r2SCAN on rescaled PBEsol geometries gives cleavage through a sheet of interstitial H in the (100) plane of Fe in Im-3m (3.22 H per nm² or 1 per 4 primitive cells of the plane, neutral cell, cut between atomic planes 1.39 Å apart) (remark: not checked against measurements) a relaxed W_sep (total for the two surfaces) of 4.63 J m⁻². RPBE on rescaled r2SCAN geometries gives brittle cleavage along a (111) sheet of In solutes occupying Cu lattice sites in Cu in No. 225 (indium sheet concentration 18.09/nm², equivalent to 1 in each primitive planar cell, neutral supercell, split at an interlayer distance of 2.06 Å) (remark: not checked against measurements) a relaxed W_sep (total for the two surfaces) of 0.763 J m⁻². PBEsol on rescaled r2SCAN geometries gives cleavage through a sheet of Ca on Mo sites in the (100) plane of Mo in Im-3m (2.52 Ca per nm² or 1 per 4 primitive cells of the plane, neutral cell, cut between atomic planes 1.58 Å apart) (remark: not checked against measurements; may be of another magnetic state) a relaxed W_sep (total for the two surfaces) of 5.23 J m⁻². r2SCAN+rVV10 on r2SCAN geometries gives mode I cleavage on (001) in PdSi in No. 62 (MnP type, b < a < c, stepped cleavage in a 6.56 × 6.56 Å cell at 116°) (remark: not checked against measurements) an ideal work of separation to form two relaxed surfaces in the most favorable configuration found with r2SCAN of 3.19 J m⁻². HSE06 on r2SCAN geometries predicts that mode I cleavage on (110) in SrF2 in No. 225 (CaF2 prototype, layer spacing at the cut 2.05 Å, each side ending in a mixed Sr/F plane) (remark: not checked against measurements) has a relaxed work of separation W_sep in the 1×1 surface cell (both surfaces combined) of 1.137 J m⁻². DFT-r2SCAN predicts that mode I cleavage on (0001) in PtCoO2 in No. 166 (delafossite, cleaved across a 2.00 Å interlayer gap, exposing O on one face and Pt on the opposite face) (remark: not checked against measurements; r2SCAN probably overstates the clean faces' magnetism) has a relaxed work of separation W_sep in the 1×1 surface cell (both surfaces combined) of 4.48 J m⁻², a theoretical cohesive strength for rigid-block separation of 45.8 GPa and a critical opening δc at peak cohesive stress of 0.36 Å. r2SCAN+rVV10 on r2SCAN geometries predicts that mode I cleavage on (11-20) in MoP in No. 187 (WC-type phase, cut through a 1.62 Å interlayer gap, Mo and P atoms in the outermost plane of each half) (remark: not checked against measurements; r2SCAN probably overstates the clean faces' magnetism; may depend on the slab's thickness) has a relaxed work of separation W_sep in the 1×1 surface cell (both surfaces combined) of 5.71 J m⁻². PBEsol on rescaled r2SCAN geometries predicts that brittle cleavage along a (0001) sheet of Ta solutes occupying Ru lattice sites in Ru in No. 194 (tantalum sheet concentration 15.79/nm², equivalent to 1 in each primitive planar cell, neutral supercell, split at an interlayer distance of 2.13 Å) (remark: not checked against measurements; may be of another magnetic state) has a relaxed W_sep (total for the two surfaces) of 5.98 J m⁻².